DFT results

## Al2SiO5 (amorphous), reaction Al-O + NH3 → Al-NH2 + H-O of one molecule with one Al-O bond, at one 1.8 Å bond picked as typical, with the attacked Al bonded to 4 O, and the leaving O to 3 Al at angles of 123° and 127° to the bond
r²SCAN+rVV10 results
remark: a learned potential made the glass; other bonds change too
ZPE(pre-reaction complex) − ZPE(free molecule) − ZPE(empty glass): 0.24 eV